Simulation summary

crystal & symmetry & theory & elastic stiffness c11 [GPa] & elastic stiffness c12 [GPa] & elastic stiffness c13 [GPa] & elastic stiffness c33 [GPa] & elastic stiffness c44 [GPa] \\
\hline
W6TaN7 & R-3, #148 & MACE-MPA-0 (machine-learned potential) & 367.1 & 417.0 & 303.2 & 337.2 & -84.13 \\